DFT results

When F on O's site next to Mg on Al's site in theta-Al2O3 (C2/m) (charge -1, spin 1/2, on the O site with 3 Al at a mean 1.83 Å and the Al site with 6 O at a mean 1.93 Å, about C1 symmetry, nucleus: Al with 6 O at 1.78 to 2.04 Å, 3.23 Å from the atom with the most spin) is calculated with HSE06 (remark: this charge is never the stable one; the isotropic part lacks core polarization), the ²⁷Al principal hyperfine constant A_ii (smallest in magnitude) is 72.8 MHz, the ²⁷Al principal hyperfine constant A_ii (middle in magnitude) is 72.8 MHz and the aluminum-27 A-tensor principal value with the largest magnitude is 80.9 MHz.
We ran r²SCAN on N on Se's site next to interstitial H in zinc-blende ZnSe (F-43m) (charge 0) and found that its mean Bader charge per atom for 3 Zn atoms lying 2.2 Å from the defect center is 0.92 e, its net Bader charge of one zinc atom located 3.0 Å from the centre of the defect is 0.76 e, its mean Bader charge per atom for 7 Se atoms lying 3.9 Å from the defect center is -0.81 e and its mean Bader charge per atom for 3 Se atoms lying 4.1 Å from the defect center is -0.82 e.
When the Si-O hydrolysis step in acidic wet etching of SiO2 (modeled by the Si(OH)3-OSiH3 cluster) with aqueous H3O⁺ (6 further explicit waters, etchant at 1 mol/L, associative path) is calculated with LC-ωPBE-D3(BJ)/SMD//B3LYP-D4 (remark: this method missed its lab check; the change with temperature is unreliable; probably too high, as the hydronium must stay beside the bond), the log10(k_Eyring/s⁻¹) per bond at 80 °C with 1 mol/L etchant is 0.5 and the log10(k_Eyring/s⁻¹) per bond at 160 °C with 1 mol/L etchant is 1.0.
We ran optB88-vdW//rev-vdW-DF2 on the surface reaction SiH3N(CH3)2_ad → SiH2N(CH3)2_ad + H_ad on Si-terminated Mo3Si(110) in the presence of 17.7 coadsorbed Mo per nm² (1.35 nm² cell) (remark: the same calculation in rev-vdW-DF2 missed its lab check on clean surfaces' barriers; the saddle is mainly another motion than the bond's breaking) and found that its transition-state energy referenced to the vapour-phase reactant is -2.98 eV and its transition-state destabilization relative to the clean surface, both energies referenced to the gas (positive = less stable) is -1.01 eV.
We ran HISS on a Si dangling bond (backed by two O and one Si) near the interface of SiO2 on Si(111) (1.4 Å into the amorphous SiO2 from interface 1, total charge 0, reaction: Si• + H2 → Si-H + H) (remark: one path at one site in one model; an end point may not be fully relaxed; the same calculation in HSE06 missed its lab check) and found that its ΔE(∞), reactants and products each at infinite separation is 0.62 eV.
We ran ωB97M-V//r2SCAN+rVV10 on the ligand transfer F* + AlCl(CH3)2 → Cl* + AlF(CH3)2, which hands Cl to a top Ga atom (originally bonded to 3 F and 2 O) on fluorinated β-Ga2O3(010), with 11.6 F per nm² (1.37 nm² cell) (remark: not checked against measurements; the ligand ends on another atom; the surface is metastable, as it has a lower form) and found that its reaction energy from the strongest-bound state located to the separated products is 2.58 eV.
We ran PBEsol (partly with r2SCAN force constants) + T-matrix and Boltzmann transport on silicon at the oxygen position in bixbyite diindium trioxide (charge +4, Si relaxed off the site, like an interstitial beside a vacancy, no free-carrier scattering, 1e20 defects/cm³) (remark: the same calculation in r2SCAN missed its lab check on dopants that give free carriers; the defect's scattering is probably a little low) and found that its relative decrease in lattice thermal conductivity κ_L at room temperature is 54 % and its defect contribution to the thermal resistivity at room temperature is 91 m K/kW.
When Sb on N's site in WN (Pm-3m) (rich limits set by the pure elements or spontaneous vacancies, ignoring other compounds) is calculated with RPBE on r2SCAN geometries (remark: not checked against measurements), the Sb impurity formation energy in the W-rich limit, referenced to bulk Sb is 6.39 eV and the Sb impurity formation energy in the N-rich limit, referenced to bulk Sb is 6.86 eV.
We ran r2SCAN+rVV10 on r2SCAN geometries on one extra Sc atom in organosilicate glass (SiCOH) with a 1:1 methyl:Si ratio (charge +1, mean over cells) (remark: not checked against measurements; the glass is a bond-switching model; a lower path may be missing; a saddle is unconfirmed; charge or spin leaves the guest in some cells) and found that its barrier to diffuse 10 Å from its lowest-energy site is 4.31 eV.
We ran LAK on r2SCAN geometries on MgZnO2 (Pmc2₁) with 12.5% Sn substitution for Zn (2.6×10²¹ cm⁻³) (ordered alloy, periodic array of neutral dopants, at the undoped r2SCAN lattice, no spin-orbit coupling) (remark: not checked against measurements; the host is distorted throughout the cell) and found that its theoretical average energy of the Sn s in-gap band measured from the valence-band maximum is 1.62 eV, its theoretical lower edge of the Sn s gap level relative to the VBM is 1.41 eV, its theoretical upper edge of the Sn s impurity band in the gap, above the VBM is 1.77 eV, its Sn s defect-level occupancy in the gap is 100 % and its fraction of the Sn s level in the band gap residing on Sn is 29 %.
When W on Ge's site in Ge4Se3S (P-1) (an ordered alloy, on the 2i site with 1 S + 2 Se neighbours at a mean 2.53 Å, in the growth that favours it most, with chemical potentials relative to the elements of -1.54 eV for W and 0 eV for Ge) is calculated with r2SCAN+rVV10 with HSE06 band edges (remark: not checked against measurements), the defect formation energy of the +4 charge state for E_F at the valence band edge is 3.89 eV, the defect formation energy of the +3 charge state for E_F at the valence band edge is 3.31 eV, the defect formation energy of the +2 charge state for E_F at the valence band edge is 3.12 eV, the defect formation energy of the +1 charge state for E_F at the valence band edge is 2.93 eV, the defect formation energy of the 0 charge state for E_F at the valence band edge is 3.54 eV and the defect formation energy of the -1 charge state for E_F at the valence band edge is 4.37 eV.
We ran r2SCAN+rVV10 on the etch step (*O)3SiF + HCl(g) + NH3(g) → (*O)2SiClF + *OH + NH3(g) (HCl breaking the Si-O back bond, with NH3 as the proton's relay) on (101) surface of α-cristobalite SiO2 with a single-silanol density of 4.9 nm⁻² (1.63 nm² cell) (remark: this method missed its lab check on barriers; a higher saddle may lie on the way; the saddle covers only a later part of the step) and found that its ΔE‡ measured from the separated reactants is 0.08 eV.
When vacancy-mediated migration of tin in IrAl (Pm-3m) (starting from Sn on Ir's site and a vacancy of Ir, whose lowest pair has Sn moved to Al's site) is calculated with PBEsol on r2SCAN geometries (remark: not checked against measurements; a lower resting form in this method isn't counted; may not be converged with the cell's size; the host rearranges differently round the pair and the lone vacancy), the solute–vacancy binding energy (positive = attractive) is 0.20 eV.
When the reaction H2S(g) → SH* + H* (dissociative adsorption; SH goes to the Ga atom and H to the P atom) at two bonded surface atoms (bare Ga and bare P) on bare (110) face of GaP (1.25 nm² cell) is calculated with rev-vdW-DF2//r2SCAN+rVV10 (remark: not checked against measurements), the initial-state adsorption energy ΔE_ads (negative if energetically favourable) is -0.88 eV and the ΔE_rxn (separated reactants → product) is -1.13 eV.
When the reaction CH3Cl(g) → CH3* + Cl* (dissociative adsorption) at two neighbouring atoms of a step's edge (bare C and bare C) on otherwise H-covered 4H-SiC(0001) with bilayer steps (2.62 nm² cell) is calculated with r2SCAN+rVV10 (remark: this method missed its lab check on barriers; a higher saddle may lie on the way; a spin crossing wasn't calculated), the activation barrier relative to the adsorbed state is 1.32 eV, the apparent barrier referenced to separated reactants is 1.06 eV, the ΔE‡_rev is 3.69 eV and the overall activation energy, largest rise from any state to a later one is 1.32 eV.
We ran ωB97M-V/C-PCM//B3LYP-D4 on the oxidation of the Si–Sn linkage in the SiGeSn model compound SiH3–SnH3 with AcOOH in H2O (3 further explicit waters, etchant at 1 mol/L, a second alternative to the lowest path found, multistep oxidation) (remark: this method missed its lab check; rough, as a constrained structure stands in for a saddle) and found that its free energy of activation ΔG_act (25 °C, max. rise from reactants or any prior minimum) is 117.4 kJ/mol.